{"formula": "Fe2Ni6Rh", "sg": "C2/m", "xc": "r2SCAN meta-GGA", "free-carrier plasma frequency [eV]": 5.05, "root-mean-square Fermi velocity [×10⁵ m/s]": 3.99, "ρλ [×10⁻¹⁶ Ω m²]": 11.2, "minimum unscreened plasma frequency [eV]": 4.64, "largest intraband plasma frequency [eV]": 5.51, "ρλ along the most favorable axis [×10⁻¹⁶ Ω m²]": 9.86}
{"formula": "Rb2LiPdBr6", "sg": "R-3m", "xc": "r2SCAN+rVV10", "free-carrier plasma frequency [eV]": 1.02, "root-mean-square Fermi velocity [×10⁵ m/s]": 2.38, "ρλ [×10⁻¹⁶ Ω m²]": 115, "minimum unscreened plasma frequency [eV]": 0.04, "largest intraband plasma frequency [eV]": 1.25, "ρλ along the most favorable axis [×10⁻¹⁶ Ω m²]": 76.5}